Calculated properties

Formula; Case; Theory; Electron effective mass m* [m₀]
2H-YCuO2; under biaxial strain of -1.2% in the (10-10) plane; MVS; 0.78